Calculated properties

The band of the Mo-O stretch of O bonded to Mo (one mode per cell) at the reacting site after the step O-H* + MoOCl4 → O-MoOCl3* + HCl on α-cristobalite SiO2(101) with 4.9 single silanols per nm² (1.6 nm² cell) was studied in r²SCAN+rVV10 (remark: such values missed their lab check in r2SCAN+rVV10; the product may have lower forms), where its harmonic wavenumber equals 1057 cm-1 and its harmonic wavenumber with D in place of H equals 1057 cm-1.

A complex of an O self-interstitial and C substituting for Al in α-alumina (charge -1, C1 symmetry, local vibrational mode: the 2nd highest of 3, mainly a stretch of O-C) was studied in DFT-r2SCAN (remark: its lab check passed, but had no case like this), where its harmonic wavenumber equals 1195 cm-1, its harmonic wavenumber (¹³C in place of ¹²C at the defect's C) equals 1170 cm-1, its harmonic wavenumber (¹⁸O in place of ¹⁶O at the defect's O) equals 1192 cm-1 and its harmonic wavenumber (¹⁸O in place of ¹⁶O at an O 1.34 Å from the defect's C) equals 1174 cm-1.

Within DFT-PBEsol, the band of the Ge-Si stretch of SiH3 bonded to Ge (2 modes per cell) at the reacting site after the step Si2H6(g) → SiH3* + SiH3* (at two bonded surface atoms (bare Ge and bare Ge)) on Si(110) slab with H atoms on the remaining surface sites (A_cell = 1.3 nm²) (remark: the product may have lower forms) is found to have a harmonic wavenumber (intensity-weighted mean) of 332 cm-1.